* orthorhombic K$_{2}$Te$_{3}$ [Pnma], Bi incorporated on the Te sublattice (6-fold site), on 1 of 24 sublattice sites: DFT-HSE06 ΔE$_{sub}$ 0.39 eV
* tetragonal Bi$_{2}$MgO$_{6}$ [P4$_{2}$/mnm], W incorporated on the Bi sublattice, on 1 of 8 sublattice sites: SOGGA11 ΔE$_{sub}$ -5.09 eV
* tetragonal Ag$_{2}$Gd [I4/mmm], La incorporated on the Gd sublattice, on 1 of 9 sublattice sites: DFT-PBEsol ΔE$_{sub}$ 0.33 eV
* monoclinic Al$_{5}$Ti [C2/m], Ga incorporated on the Al sublattice (site 1 of 3), on 1 of 30 sublattice sites: BEEF-vdW (remark: doubtful: it includes the strain energy of another functional's geometry) ΔE$_{sub}$ 0.19 eV
* rhombohedral BiLi$_{2}$RbCl$_{6}$(11-20) [R-3], film thickness 6.6 Å: EV93 (remark: doubtful: the cells may differ in a second way, such as a distortion that only some of them made, so their differences needn't come from the stated change) IP 6.80 eV
* tetragonal RhFe$_{4}$Zr$_{5}$(110) [P4/mmm], film thickness 8.9 Å: DFT-r2SCAN density of states within about 0.2 eV of the Fermi energy 0.888 states/eV per atom, spin polarisation near the Fermi level -38.31 %, maximum site-projected spin moment 2.562 μB
* tetragonal BPSe$_{4}$ [I-4]: PET-OMat-S (machine-learned potential) elastic tensor component C$_{44}$ 35.01 GPa, Hill-averaged Poisson ratio 0.145, polycrystalline longitudinal sound velocity 3.749 km/s, speed of sound (shear waves, polycrystal) 2.416 km/s, Θ$_{D}$ (elastic) 273.2 K
* monoclinic GaAlGe$_{2}$Se$_{2}$ [P2/m]: PBEsol+D3(BJ) (remark: doubtful: it includes the strain energy of another functional's geometry) E$_{f}$ -0.37 eV per atom
* tetragonal BiInPt$_{5}$ [P4/mmm], Sn incorporated on the Bi sublattice, on 1 of 4 sublattice sites: MS-B86bl (remark: doubtful: it includes the strain energy of another functional's geometry) ΔE$_{sub}$ -1.14 eV
* orthorhombic LaSrSi$_{3}$(001) [Cmcm], film thickness 14.1 Å: DFT-PBEsol density of states within about 0.2 eV of the Fermi energy 0.548 states/eV per atom
* tetragonal Rh$_{3}$MnLa$_{2}$Sb$_{4}$ [P-4m2]: vdW-DF-C09 density of states within about 0.4 eV of the Fermi energy 0.582 states/eV per atom, spin polarisation near the Fermi level -4.95 %, maximum site-projected spin moment 3.323 μB
* trigonal Zn$_{6}$RuCa$_{2}$(0001) [P-3m1], film thickness 11.6 Å: DFT-HSE06 work function 3.66 eV
* cubic PdRuP(110) [F-43m], film thickness 3.9 Å: DFT-PBEsol density of states within about 0.2 eV of the Fermi energy 1.152 states/eV per atom
* trigonal Al$_{2}$Ru$_{3}$Ti(10-10) [P-3m1], film thickness 11.1 Å: PET-OMat-S (machine-learned potential) E$_{surf}$ 2.49 J/m^2
* cubic Mo$_{2}$Nb [Fd-3m]: OFR2 density of states within about 0.4 eV of the Fermi energy 1.058 states/eV per atom
* monoclinic Ni$_{4}$RuCo$_{5}$Rh$_{2}$ [Cm]: DFT-HSE06 magnetic moment 1.42 μ_B/atom